Simulation summary

We ran r2SCAN+rVV10 on C12H10Br2Se2 [P21] and found that its electron mass (along b) is 0.76 m_e and its electron mass (along a) is 1.5 m_e.
When Ga$_{8}$Al [I4/mmm] is calculated with r²SCAN, the interband ε2 (0.5 eV) is 154, the interband ε2 (0.75 eV) is 47, the interband ε2 (1 eV) is 24, the interband ε2 (1.25 eV) is 16, the interband ε2 (1.5 eV) is 14 and the interband ε2 (2 eV) is 17.
We ran r²SCAN on CaAg$_{3}$Al$_{2}$ [P6/mmm] and found that its wavelength (dip in reflectance) is 410 nm and its reflectance (dip in reflectance) is 46 %.
We ran r2SCAN+U+rVV10 shifted to the HSE06 gap on Ag$_{2}$MnSnBr$_{6}$ [R$\bar{3}$] and found that its onset of direct absorption at 1 per μm is 3.53 eV, its calculated onset above band gap is 0.09 eV, its onset of direct absorption at 10 per μm is 3.67 eV, its direct absorption at 589 nm is 0.00 per μm and its efficiency of an ideal solar cell 0.5 μm thick by direct absorption is 1.2 %.